- BaCuSi2 [R-3m]: DFT (PBEsol) (remark: without LO-TO splitting) maximum zone-center phonon frequency (no LO-TO splitting) 297 cm-1